Computed values

Calculations on Cs2LiAgBrCl3 (space group Pmm2) with DFT (r2SCAN) (remark: doubtful: the cell and its end members may not have kept one structure) yield a mixing enthalpy with respect to P4mm Cs2LiAgBr4 and P4mm Cs2LiAgCl4 of 6.619 meV/atom.